Calculated properties

An In atom (with a share of the trapped electrons; neighbours O at 2.19, 2.24, 2.29 and 2.33 Å; H at 1.96 Å; nearest metal In at 2.93 Å; 1.81 Å from the defect) at an O vacancy holding one H (charge -1; as H on metal; the missing O was bonded to 2 In and 1 Zn; nearest metals In at 1.8 Å, In at 1.8 Å, Zn at 2.0 Å, Ga at 3.0 Å and Ga at 3.4 Å) in amorphous InGaZnO4 (cooled at 3 K/ps) was studied in r2SCAN ΔSCF (remark: not checked against measurements; a learned potential made the glass; metals trap two of the electrons, and in HSE06 such forms are almost never as stable as charge +1; without the cell's charged background, about 0.2 eV higher per unit of positive charge), where its In 3d core-level shift (CLS) from the mean In binding energy in the pristine film equals 0.03 eV.